Computed values

* single Al adatom on 3% biaxially tensile-strained Pt(111): DFT (PBEsol) shortest adatom–Pt bond length at the global-minimum site 2.38 angstrom, perpendicular height over the clean surface's highest atom, in the most favorable site 1.53 angstrom, Bader charge at the preferred adsorption site 1.55 e, absolute Hirshfeld spin moment of the adatom at its most stable site 0.00 μ_B, E_hcp − E_fcc -0.155 eV